First-principles data

Compound  System  Method  R_Ir–C (reacting bond in reactant 1) [Å]  MBO of the reacting Ir–C bond in reactant 1  Hirshfeld partial charge on the Ir atom of the first reactant [e]  Second reactant's reacting H–O bond length [Å]  Mayer bond order in reactant 2 of the H–O bond involved in the reaction
the gas-phase protolysis Ir(cod)Cp + HCOOH → Ir(HCOO)(cod) + CpH  cod: 1,5-cyclooctadiene  ωB97X-D3(BJ)  2.19  1.99  0.19  0.97  0.95